Relaxed structures from a DFT study of these cases:
- H2O adsorbed on a full inhibitor layer of octylphosphonic acid (bound by OctPO3H2 → PC8H18O3* + ½ H2; 5.7 per nm²) on bare Ru(0001)
- the reaction C8H18O3P* + H2O → OctPO3H2 + OH* at a full inhibitor layer of octylphosphonic acid (bound by OctPO3H2 → PC8H18O3* + ½ H2; 5.7 per nm²) on bare Ru(0001)

They can include metastable forms and reference structures, such as a clean host or a free molecule. Learned potentials proposed many of the starting structures, and made any amorphous part.

A slab (C72H164O28P9Ru100), relaxed in r2SCAN+rVV10 with the first 50 atoms held:
373
Lattice="13.485 0 0 -6.7425 11.6784 0 0 0 37.5" pbc="T T F"
Ru 0 1.557 6
Ru 2.697 1.557 6
Ru 5.394 1.557 6
Ru 8.091 1.557 6
Ru 10.788 1.557 6
Ru -1.349 3.893 6
Ru 1.348 3.893 6
Ru 4.045 3.893 6
Ru 6.742 3.893 6
Ru 9.439 3.893 6
Ru -2.697 6.229 6
Ru 0 6.229 6
Ru 2.697 6.229 6
Ru 5.394 6.229 6
Ru 8.091 6.229 6
Ru -4.046 8.564 6
Ru -1.349 8.564 6
Ru 1.348 8.564 6
Ru 4.045 8.564 6
Ru 6.742 8.564 6
Ru -5.394 10.9 6
Ru -2.697 10.9 6
Ru 0 10.9 6
Ru 2.697 10.9 6
Ru 5.394 10.9 6
Ru 1.348 0.779 8.126
Ru 4.045 0.779 8.126
Ru 6.742 0.779 8.126
Ru 9.439 0.779 8.126
Ru 12.136 0.779 8.126
Ru 0 3.114 8.126
Ru 2.697 3.114 8.126
Ru 5.394 3.114 8.126
Ru 8.091 3.114 8.126
Ru 10.788 3.114 8.126
Ru -1.349 5.45 8.126
Ru 1.348 5.45 8.126
Ru 4.045 5.45 8.126
Ru 6.742 5.45 8.126
Ru 9.439 5.45 8.126
Ru -2.697 7.786 8.126
Ru 0 7.786 8.126
Ru 2.697 7.786 8.126
Ru 5.394 7.786 8.126
Ru 8.091 7.786 8.126
Ru -4.046 10.121 8.126
Ru -1.349 10.121 8.126
Ru 1.348 10.121 8.126
Ru 4.045 10.121 8.126
Ru 6.742 10.121 8.126
Ru 2.698 1.551 10.249
Ru 8.103 1.555 10.248
Ru -1.361 3.9 10.248
Ru 1.351 3.899 10.236
Ru 6.746 8.558 10.246
Ru 0.001 10.89 10.245
Ru 0.003 1.549 10.254
Ru 5.393 1.562 10.26
Ru 10.788 1.56 10.264
Ru 4.047 3.9 10.257
Ru 6.743 3.9 10.265
Ru 9.441 3.898 10.266
Ru -2.701 6.229 10.265
Ru -0.006 6.23 10.255
Ru 2.7 6.228 10.271
Ru 5.393 6.221 10.266
Ru 8.094 6.223 10.276
Ru -4.042 8.558 10.253
Ru -1.357 8.559 10.252
Ru 1.348 8.56 10.258
Ru 4.043 8.565 10.265
Ru -5.39 10.899 10.252
Ru -2.697 10.9 10.257
Ru 2.706 10.901 10.261
Ru 5.395 10.895 10.259
Ru 1.36 0.772 12.292
Ru 4.051 0.784 12.295
Ru 6.76 0.772 12.261
Ru 9.449 0.787 12.31
Ru 12.146 0.778 12.294
Ru 0.003 3.132 12.255
Ru 2.676 3.113 12.256
Ru 5.386 3.128 12.294
Ru 8.075 3.102 12.272
Ru 10.805 3.132 12.31
Ru -1.361 5.468 12.272
Ru 1.32 5.451 12.277
Ru 4.043 5.45 12.32
Ru 6.745 5.454 12.33
Ru -2.712 7.766 12.284
Ru -0.027 7.786 12.305
Ru 2.7 7.78 12.312
Ru 5.407 7.783 12.274
Ru 8.123 7.781 12.269
Ru -4.025 10.108 12.298
Ru -1.349 10.114 12.276
Ru 1.354 10.115 12.274
Ru 4.066 10.113 12.318
Ru 6.76 10.103 12.276
Ru 9.45 5.454 12.357
O 2.595 3.149 14.328
O 7.871 3.088 14.333
O 1.437 10.149 14.3
O -1.281 10.249 14.347
O 1.369 0.673 14.426
O 9.437 0.692 14.407
O 12.19 0.882 14.386
O 11.031 3.181 14.425
O 1.163 5.486 14.362
O 5.608 7.756 14.398
O 6.893 10.051 14.375
O 6.754 0.745 14.511
O 4.25 0.808 14.536
O -0.001 3.104 14.461
O 9.319 5.185 14.533
O 3.975 5.348 14.498
H 6.08 6.901 14.543
O 0.031 7.75 14.472
O -4.093 10.226 14.529
O 3.952 10.153 14.477
H 4.741 2.114 14.615
O 5.074 3.109 14.603
O 6.833 5.41 14.644
O 2.517 7.637 14.645
H 6.224 8.51 14.575
H 7.044 1.688 14.719
H 0.915 2.798 14.686
P 12.156 2.298 14.911
H -3.978 9.197 14.885
P -5.461 10.929 14.923
P 2.646 10.911 14.853
P 3.744 3.934 14.956
P 8.02 4.487 14.97
P 1.156 6.861 14.989
P -1.304 11.616 14.957
H 3.297 7.286 15.151
O -3.867 7.964 15.268
H -3.196 5.594 15.5
H -0.957 8.206 15.505
H 4.672 9.671 15.624
O -2.596 6.037 16.244
H 6.628 6.769 16.341
P -2.89 7.561 16.345
O -1.54 8.322 16.339
H 8.808 3.127 16.643
O 5.08 9.487 16.573
C 2.346 10.775 16.628
C 12.155 2.187 16.697
H 3.399 2.53 16.729
C 3.392 3.629 16.699
C 8.075 3.942 16.702
C -5.714 10.831 16.695
H 1.268 10.919 16.71
C -1.285 11.327 16.721
H 7.101 3.452 16.824
H 2.333 3.894 16.794
H 0.067 6.022 16.834
C 1.029 6.541 16.751
O 4.05 7.146 16.825
H 2.515 9.716 16.833
H -0.65 10.447 16.836
H 6.686 10.943 16.773
H 12.726 1.285 16.939
H 11.113 1.941 16.912
H 1.807 5.792 16.919
H -5.546 9.776 16.941
H -2.296 10.952 16.913
O 6.591 7.464 17.022
P 5.127 8.084 17.224
H -1.425 4.255 17.348
H 1.473 1.109 17.516
H 0.176 3.532 17.49
H 6.878 1.012 17.622
H 9.507 0.994 17.558
C -0.896 3.333 17.608
H 4.128 11.55 17.567
C 1.693 0.055 17.726
H 5.221 1.598 17.666
H 2.135 8.08 17.745
H 0.389 8.366 17.744
H -3.959 11.642 17.71
C 3.044 11.619 17.681
C 5.837 0.697 17.758
H 5.231 3.939 17.804
C 1.163 7.6 17.838
C 4.168 4.198 17.876
C 8.38 4.799 17.922
H 9.404 5.173 17.86
H 4.11 5.288 17.858
H -3.652 9.106 17.894
H 7.719 5.668 17.979
H 8.941 7.604 18.046
C -3.535 8.017 17.957
C -1.206 2.908 19.043
H -1.655 8.035 19.013
C 5.122 8.497 18.973
C 5.649 0.064 19.136
H 11.194 2.762 19.128
H 8.759 3.023 19.083
H 5.43 9.542 19.073
H 2.859 10.067 19.131
H -0.569 10.776 19.145
C 2.65 11.139 19.072
C -5.59 11.332 19.099
H 6.802 11.441 19.082
H -0.77 1.913 19.205
H 3.719 2.558 19.209
C 3.583 3.647 19.174
H 2.495 3.803 19.162
C 8.217 3.972 19.195
H 1.843 6.123 19.23
C 1.08 6.914 19.197
C -2.676 7.673 19.169
H -5.409 10.256 19.235
H 1.564 11.224 19.192
H 7.161 3.695 19.311
H 0.115 6.401 19.285
H -2.61 6.584 19.277
H 4.064 8.46 19.252
H -2.155 11.491 19.256
H 5.75 6.564 19.735
H 6.99 7.802 19.787
C 5.919 7.627 19.935
H 11.17 0.159 20.075
H 0.331 3.995 20.11
H -1.234 4.79 20.114
C 10.083 0.158 20.234
C -0.749 3.808 20.182
H 2.796 0.343 20.317
C 1.7 0.39 20.311
C 6.103 0.874 20.34
H 7.175 1.095 20.266
H 9.787 1.215 20.268
H 1.443 1.456 20.26
H 2.238 8.342 20.321
H 5.595 1.846 20.357
H 5.244 4.182 20.446
C 4.149 4.271 20.441
H 9.788 4.811 20.403
H 3.934 5.348 20.443
C 1.276 7.824 20.399
C -3.246 8.285 20.445
H 0.513 8.615 20.403
H -3.227 9.381 20.355
C 8.7 4.675 20.458
H 8.267 5.683 20.509
H -4.305 8.007 20.538
C 5.517 7.973 21.362
C -1.073 3.161 21.525
H 4.455 7.724 21.499
H 5.587 9.062 21.491
H 3.405 10.14 21.543
C 5.816 0.121 21.634
H -0.603 2.169 21.557
H 8.698 2.872 21.631
H 11.331 2.973 21.576
H -1.448 8.123 21.615
H -5.337 10.389 21.618
H -0.455 10.807 21.582
C 3.025 11.168 21.566
C -5.579 11.461 21.603
H 6.808 11.517 21.596
H 3.785 2.561 21.699
C 3.583 3.641 21.707
H 2.488 3.735 21.696
C 8.347 3.908 21.725
H 1.976 6.244 21.673
C 1.23 7.051 21.71
C -2.51 7.865 21.707
H 1.936 11.077 21.677
H -2.006 11.609 21.701
H 7.254 3.84 21.81
H 0.259 6.551 21.801
H -2.553 6.771 21.799
H 7.391 7.549 22.318
H 6.253 6.213 22.367
C 6.33 7.304 22.454
H 11.421 0.325 22.672
H 0.429 4.161 22.71
C 10.335 0.205 22.784
H 9.929 1.224 22.834
C -0.647 3.945 22.758
H -1.147 4.923 22.771
C 1.69 0.427 22.876
H 2.787 0.385 22.881
C 6.277 0.825 22.901
H 7.364 0.975 22.867
H 1.433 1.495 22.886
H 5.837 1.83 22.947
C 1.48 7.902 22.946
H 2.463 8.384 22.868
H -2.948 9.589 22.923
H 5.222 4.149 23.007
C 4.128 4.248 22.991
C 8.915 4.511 23.004
H 10.012 4.499 22.957
H 3.926 5.328 23
H -4.155 8.319 23.02
C -3.072 8.499 22.973
H 0.75 8.724 22.981
H 8.627 5.568 23.076
C 5.88 7.752 23.837
H 5.955 8.847 23.895
H -0.456 2.227 24.031
C -0.961 3.199 24.049
H 4.814 7.516 23.966
H 3.753 10.157 24.047
H 8.682 2.706 24.144
H 11.452 2.97 24.076
H -5.305 10.376 24.122
H -0.414 10.721 24.101
C 3.294 11.152 24.087
C -5.586 11.436 24.136
H 6.802 11.456 24.113
C 5.906 0.054 24.162
H 3.768 2.536 24.238
C 3.549 3.611 24.247
H 2.455 3.691 24.214
H 2.125 6.274 24.186
C 1.408 7.102 24.239
C -2.424 7.966 24.243
H -1.337 8.1 24.179
H 2.213 10.977 24.16
H -1.925 11.599 24.185
H 7.356 3.829 24.312
C 8.45 3.773 24.253
H 0.421 6.634 24.317
H -2.593 6.881 24.302
H 7.743 7.324 24.813
H 6.553 6.046 24.957
C 6.674 7.136 24.976
C 10.523 0.211 25.327
H 11.605 0.368 25.295
C -0.565 3.961 25.305
H 0.51 4.16 25.325
C 1.657 0.406 25.42
C 6.367 0.732 25.444
H 10.056 1.197 25.409
H -1.072 4.929 25.356
H 2.688 8.37 25.448
H 2.749 0.37 25.476
H 7.455 0.84 25.461
H 1.362 1.457 25.471
H 5.936 1.733 25.533
C 4.075 4.236 25.531
H 10.152 4.179 25.532
C 9.067 4.302 25.539
C 1.683 7.941 25.479
C -2.932 8.623 25.52
H -2.697 9.694 25.492
H 5.161 4.126 25.604
H 3.853 5.306 25.567
H -4.026 8.556 25.555
H 0.978 8.775 25.551
H 8.857 5.366 25.666
H -0.819 3.404 26.21
H 3.55 11.335 26.239
H 6.074 0.162 26.328
C 6.271 7.671 26.343
H -5.479 11.581 26.305
H 3.634 3.772 26.416
H 8.679 3.78 26.417
H 1.597 7.351 26.394
H 6.407 8.76 26.352
H 5.198 7.499 26.493
H -2.605 6.935 26.838
C -2.338 7.993 26.772
H -1.247 8.056 26.761
H 8.129 7.221 27.367
H 6.908 5.958 27.508
C 7.057 7.041 27.484
H -2.692 8.484 27.681
H 6.755 7.442 28.453

A slab (C72H162O27P9Ru100), relaxed in r2SCAN+rVV10 with the first 50 atoms held:
370
Lattice="13.485 0 0 -6.7425 11.6784 0 0 0 37.5" pbc="T T F"
Ru 0 1.557 6
Ru 2.697 1.557 6
Ru 5.394 1.557 6
Ru 8.091 1.557 6
Ru 10.788 1.557 6
Ru -1.349 3.893 6
Ru 1.348 3.893 6
Ru 4.045 3.893 6
Ru 6.742 3.893 6
Ru 9.439 3.893 6
Ru -2.697 6.229 6
Ru 0 6.229 6
Ru 2.697 6.229 6
Ru 5.394 6.229 6
Ru 8.091 6.229 6
Ru -4.046 8.564 6
Ru -1.349 8.564 6
Ru 1.348 8.564 6
Ru 4.045 8.564 6
Ru 6.742 8.564 6
Ru -5.394 10.9 6
Ru -2.697 10.9 6
Ru 0 10.9 6
Ru 2.697 10.9 6
Ru 5.394 10.9 6
Ru 1.348 0.779 8.126
Ru 4.045 0.779 8.126
Ru 6.742 0.779 8.126
Ru 9.439 0.779 8.126
Ru 12.136 0.779 8.126
Ru 0 3.114 8.126
Ru 2.697 3.114 8.126
Ru 5.394 3.114 8.126
Ru 8.091 3.114 8.126
Ru 10.788 3.114 8.126
Ru -1.349 5.45 8.126
Ru 1.348 5.45 8.126
Ru 4.045 5.45 8.126
Ru 6.742 5.45 8.126
Ru 9.439 5.45 8.126
Ru -2.697 7.786 8.126
Ru 0 7.786 8.126
Ru 2.697 7.786 8.126
Ru 5.394 7.786 8.126
Ru 8.091 7.786 8.126
Ru -4.046 10.121 8.126
Ru -1.349 10.121 8.126
Ru 1.348 10.121 8.126
Ru 4.045 10.121 8.126
Ru 6.742 10.121 8.126
Ru 2.7 1.552 10.232
Ru 8.104 1.556 10.248
Ru -1.355 3.901 10.249
Ru 1.349 3.896 10.231
Ru 4.054 3.902 10.247
Ru -5.396 10.896 10.247
Ru -0.002 10.888 10.246
Ru -0.003 1.554 10.251
Ru 5.395 1.558 10.25
Ru 10.785 1.56 10.261
Ru 6.747 3.898 10.264
Ru 9.438 3.902 10.264
Ru -2.699 6.237 10.28
Ru -0.007 6.23 10.254
Ru 2.703 6.225 10.265
Ru 5.4 6.232 10.282
Ru 8.095 6.233 10.28
Ru -4.046 8.556 10.275
Ru -1.363 8.557 10.273
Ru 1.347 8.558 10.254
Ru 4.053 8.556 10.272
Ru 6.743 8.551 10.268
Ru -2.697 10.897 10.256
Ru 2.702 10.9 10.254
Ru 5.394 10.896 10.251
Ru 2.697 3.107 12.232
Ru 1.361 0.784 12.266
Ru 4.053 0.791 12.282
Ru 6.76 0.773 12.258
Ru 9.446 0.772 12.311
Ru 12.134 0.782 12.292
Ru 0.009 3.13 12.266
Ru 5.393 3.104 12.279
Ru 8.103 3.088 12.279
Ru 10.808 3.139 12.291
Ru 1.324 5.434 12.268
Ru 4.048 5.449 12.307
Ru 6.753 5.445 12.327
Ru -1.346 5.455 12.273
Ru 9.449 5.456 12.335
Ru -0.006 7.782 12.296
Ru 2.694 7.771 12.299
Ru 5.413 7.78 12.34
Ru 8.086 7.784 12.298
Ru -4.049 10.134 12.286
Ru -1.345 10.125 12.288
Ru 1.354 10.103 12.266
Ru 4.057 10.121 12.291
Ru 6.742 10.121 12.272
Ru -2.724 7.789 12.361
O 2.703 3.081 14.276
O 1.458 10.056 14.298
O 6.775 10.226 14.326
O 9.429 0.618 14.42
O 1.384 0.755 14.397
O 4.18 0.829 14.404
O 12.114 0.895 14.403
O 8.115 3.008 14.386
O 11.045 3.261 14.394
O 1.139 5.392 14.362
O 0.113 7.715 14.438
O -1.292 10.292 14.364
O 6.733 0.742 14.474
O 0.032 2.987 14.533
O 6.86 5.133 14.546
O 3.944 5.342 14.519
O 9.36 5.297 14.529
O 3.98 10.126 14.45
H 0.77 2.327 14.64
H 5.899 4.032 14.627
O 5.213 8.031 14.612
H 4.646 8.935 14.637
O -4.185 10.287 14.556
H 7.02 1.655 14.731
O 5.22 3.254 14.654
H 3.275 6.717 14.748
O 2.583 7.457 14.711
O -3.164 8.07 14.662
H -3.97 9.291 14.723
P 5.349 0.02 14.901
P 12.097 2.313 14.915
P 2.653 10.836 14.851
P -5.56 11.018 14.902
P 3.772 3.889 14.95
P 8.195 4.422 14.965
P 1.165 6.763 14.986
H -3.02 5.733 15.48
H -0.63 8.382 15.508
H 6.101 5.742 15.699
O 7.535 7.995 15.765
P 6.079 7.795 15.92
P -2.588 7.755 16.023
O -2.388 6.206 16.135
O -1.226 8.429 16.339
O 5.723 6.342 16.41
C 2.351 10.683 16.625
H 6.5 11.199 16.635
C 11.966 2.256 16.699
C 3.345 3.64 16.681
H 2.254 3.741 16.662
C 8.175 4.112 16.748
H 1.257 10.692 16.677
C -5.901 11.043 16.66
C -1.421 11.577 16.691
H 10.902 2.055 16.838
H 3.521 2.57 16.842
H -0.069 6.153 16.848
C 0.972 6.478 16.755
H 8.859 3.265 16.876
H 7.171 3.706 16.932
H 2.643 9.664 16.88
H -0.911 10.642 16.937
H -2.479 11.399 16.915
H 12.484 1.356 17.036
H 1.58 5.591 16.95
H 5.23 9.771 17.021
H -5.76 10.021 17.013
H -1.49 4.38 17.14
H -3.696 9.468 17.113
H 5.475 2.005 17.216
H 4.216 8.35 17.216
C 5.252 8.703 17.233
H 1.312 1.394 17.251
H 9.343 0.998 17.386
H -4.525 7.957 17.408
C -3.541 8.419 17.389
H 6.94 1.086 17.492
H 7.993 6.137 17.469
H 0.831 8.5 17.522
C 1.444 0.373 17.625
C 5.847 1.036 17.561
C -1.121 3.446 17.569
H -0.028 3.528 17.618
H 3.795 5.542 17.583
H 2.522 0.224 17.736
H 3.989 11.639 17.673
C 2.894 11.656 17.656
C 3.931 4.479 17.801
C 8.484 5.208 17.764
H 9.56 5.401 17.774
C 1.286 7.548 17.796
H 2.369 7.708 17.847
H 5.015 4.34 17.867
C 5.884 8.387 18.588
H -1.803 8.732 18.639
H 6.929 8.719 18.596
H 5.909 7.3 18.726
C -2.826 8.357 18.739
H 13.157 0.318 18.835
H 10.684 3.226 18.874
C 0.755 0.195 18.976
H 4.313 0.792 19.03
C 5.411 0.786 19.002
C -1.706 3.232 18.962
H 2.19 4.223 19.032
H 1.256 11.344 19.005
C 2.353 11.313 19.037
C 3.281 4.14 19.134
H -0.31 6.948 19.085
H -2.749 7.315 19.069
H 6.923 4.713 19.15
C 8.017 4.804 19.157
C 0.769 7.121 19.164
H 12.047 2.224 19.305
H 2.608 10.273 19.265
H -5.856 10.834 19.298
H -1.041 11.442 19.286
H 3.472 3.089 19.386
H 8.399 3.802 19.4
H 1.207 6.152 19.434
H -3.579 10.229 19.473
H 5.095 10.111 19.611
H 4.098 8.674 19.735
C 5.138 9.023 19.749
H 1.042 2.16 19.822
H 5.666 2.783 19.781
H -1.609 5.238 19.756
C -3.553 9.179 19.796
H -4.598 8.853 19.863
H 9.341 1.572 19.961
C -1.312 4.223 20.047
H 3.535 6.084 20.018
H 8.085 6.783 20.001
H 0.573 9.083 20.038
C 1.209 1.111 20.097
H 7.021 1.721 20.096
C 5.926 1.754 20.055
C 9.585 0.522 20.17
H 10.682 0.477 20.226
H 2.291 1.003 20.25
H -0.219 4.245 20.157
C 3.747 5.035 20.271
C 8.428 5.773 20.258
H 9.523 5.826 20.31
C 1.031 8.116 20.286
H 4.839 4.966 20.369
H 2.109 8.307 20.37
C 5.753 8.706 21.102
H 6.802 9.032 21.109
H -1.874 9.432 21.119
H 12.885 0.909 21.238
C -2.917 9.092 21.174
H 10.439 3.863 21.262
H 5.772 7.618 21.251
C 0.481 0.791 21.395
C 5.34 1.421 21.421
H 4.244 1.474 21.356
C -1.955 3.852 21.378
C 8.995 0.11 21.511
H 7.9 0.155 21.455
H 2.001 4.732 21.484
H -0.576 7.448 21.535
H -2.88 8.04 21.488
H 11.787 2.812 21.618
C 3.093 4.689 21.599
H 6.777 5.367 21.569
C 7.874 5.381 21.62
C 0.5 7.632 21.627
H -6.111 11.409 21.634
H 5.568 0.372 21.663
H 2.493 10.735 21.696
H 8.171 4.348 21.85
H 3.321 3.648 21.859
H 0.948 6.659 21.864
H -3.676 10.959 21.928
H 4.979 10.451 22.087
H 3.968 9.028 22.249
C -3.66 9.902 22.226
H 5.594 3.358 22.332
H -1.845 5.776 22.349
C 5.012 9.367 22.254
H -4.708 9.578 22.255
H 0.74 2.696 22.37
H 9.251 2.004 22.512
H 3.286 6.643 22.48
H 8.017 7.326 22.534
H 0.316 9.573 22.548
C 0.913 1.633 22.583
C 5.806 2.307 22.566
C -1.57 4.734 22.557
C 9.472 0.944 22.69
H 1.998 1.529 22.727
H 6.896 2.238 22.669
H -0.478 4.733 22.679
C 3.517 5.6 22.74
H 10.567 0.878 22.763
C 8.306 6.292 22.76
H 9.401 6.293 22.836
C 0.745 8.59 22.784
H 4.609 5.556 22.856
H 1.824 8.758 22.903
C 5.622 9.088 23.618
H 6.671 9.417 23.617
C -3.063 9.778 23.619
H -2.015 10.108 23.596
H 12.6 1.361 23.716
H 10.173 4.301 23.733
H 4.053 2.046 23.772
H 5.644 8.005 23.795
H 7.762 0.579 23.936
C 0.195 1.248 23.868
C 5.138 1.934 23.884
C -2.223 4.284 23.857
H 1.764 5.272 23.93
H -3.043 8.719 23.91
C 8.854 0.505 24.01
H 11.521 3.236 24.043
H 6.613 5.907 24.02
H -0.909 7.925 23.966
H 0.359 0.183 24.066
H 5.308 0.867 24.08
C 2.853 5.25 24.064
C 7.706 5.883 24.099
C 0.165 8.085 24.097
H 2.327 11.122 24.167
H 3.099 4.216 24.331
H 7.963 4.836 24.306
H 0.588 7.101 24.323
H -3.885 11.617 24.359
H 4.835 10.85 24.554
H -4.852 10.202 24.721
C -3.82 10.57 24.675
H 3.839 9.426 24.759
C 4.879 9.774 24.755
H 0.48 3.137 24.888
H 5.454 3.824 24.897
H -2.097 6.176 24.911
H 3.012 7.224 24.939
C 0.635 2.071 25.069
H 9.132 2.376 25.075
C 5.62 2.757 25.068
C -1.828 5.128 25.06
H 7.902 7.81 25.071
H 0 10.021 25.063
C 9.344 1.311 25.204
H 6.69 2.614 25.234
H -0.748 5.095 25.226
C 3.256 6.189 25.191
H 10.426 1.21 25.328
H 1.7 1.926 25.272
C 8.158 6.764 25.255
C 0.405 9.026 25.268
H 4.333 6.141 25.372
H 9.24 6.706 25.389
H 1.474 9.145 25.467
H 0.083 1.8 25.972
H 5.099 2.481 25.987
H -2.317 4.781 25.972
H -2.172 10.894 26.045
H 8.871 0.985 26.133
H 2.749 5.945 26.127
C 5.509 9.527 26.117
H 6.537 9.901 26.145
C -3.186 10.485 26.055
H 7.691 6.468 26.197
H -0.065 8.657 26.183
H 5.543 8.459 26.346
H -3.118 9.446 26.389
H -3.761 11.039 26.798
H 4.953 10.023 26.914
